Computed values

[evGW0@r²SCAN] Ag1 Cl3 Zn1 (space group P-31m, #162): calculated band gap = 4.8 eV
[PET-OMAD-S (machine-learned potential)] Ag1 Cl6 Na2 Y1 (space group R3, #146): elastic constant C44 = 7.41 GPa, Poisson's ratio (Hill average) = 0.381, longitudinal speed of sound in a polycrystal = 3.534 km/s, transverse speed of sound in a polycrystal = 1.550 km/s, elastic Debye temperature = 178.1 K
[r²SCAN+rVV10] Pd4Sn (space group Cmmm): density of states within about 0.2 eV of the Fermi level = 0.469 states/eV per atom
[HSE] O3 Sr2 Zn1 (space group Immm, #71) (remark: without LO-TO splitting): highest zone-center phonon = 539 cm-1